Simulation summary

gaseous AuCl(PMe3) (name: chloro(trimethylphosphine)gold) was studied in G0W0@ωB97X-D3(BJ)//ωB97X-D3(BJ) (remark: not checked against measurements), where its binding energy of occupied level 13 (counted from the highest, with levels of like energy grouped) equals 22.7 eV, its binding energy of occupied level 14 (counted from the highest, with levels of like energy grouped) equals 23.5 eV and its binding energy of occupied level 15 (counted from the highest, with levels of like energy grouped) equals 25.5 eV.
The Zn vacancy in zinc-blende ZnSe in F-43m (-2 charge state, excluding phonon scattering by free carriers) was studied in r²SCAN + T-matrix and Boltzmann transport (remark: this method missed its lab check on dopants that give free carriers; the defect's scattering is probably a little low; a lower structure may have been missed; this charge state may not be the stable one), where its lattice thermal conductivity at 300 K (1e17 defects/cm³) equals 18.2 W/(m K), its lattice thermal conductivity at 300 K (1e18 defects/cm³) equals 18.0 W/(m K), its lattice thermal conductivity at 300 K (1e19 defects/cm³) equals 16.6 W/(m K), its lattice thermal conductivity at 300 K (1e20 defects/cm³) equals 11.3 W/(m K) and its lattice thermal conductivity at 300 K (1e21 defects/cm³) equals 4.75 W/(m K).